RuAl in Pm-3m, free-standing 1.05 nm thick (110) film, 5 atomic layers
functional: RPBE on rescaled r²SCAN geometries
remark: functionals differ widely on its moments
max. site magnetic moment: 0.00 μ_B

Co in P6_3/mmc, cleavage fracture on a (0001) plane decorated with Ag_Co substitutional defects, 4.78 Ag per nm² or 1 per 4 primitive cells of the plane, neutral cell, cut between atomic planes 1.98 Å apart
functional: DFT-PBEsol
maximum local magnetic moment at a rigid opening of 0.25 Å: 1.70 μ_B
maximum local magnetic moment at a rigid opening of 0.45 Å: 1.72 μ_B
maximum local magnetic moment at a rigid opening of 0.54 Å: 1.74 μ_B
maximum local magnetic moment at a rigid opening of 0.65 Å: 1.74 μ_B
maximum local magnetic moment at a rigid opening of 0.9 Å: 1.76 μ_B
maximum local magnetic moment at a rigid opening of 1.4 Å: 1.77 μ_B

Rh in Fm-3m, self-supporting film (orientation (110), thickness 0.67 nm), 5 atomic layers, with 9.8 H atoms/nm² adsorbed in an ordered layer on the top face
functional: PBEsol on rescaled r²SCAN geometries
remark: functionals differ widely on its moments
max. site magnetic moment: 0.00 μ_B